First-principles data

eta-Zn₂Mg was studied in PET-MAD corrected by r2SCAN, where its melting enthalpy normalized to the cold crystal's volume equals 1.56 kJ/cm³. Within PET-OMat corrected by r2SCAN, Be₁₄Ni₃Sc₂ (space group R3̄m, no. 166) is found to have a melting enthalpy normalized to the cold crystal's volume of 2.90 kJ/cm³.